Calculated properties

SevenNet-l3i5 (machine-learned potential) gives InScN$_2$ (#156) a stiffness matrix element C44 of 60.24 GPa.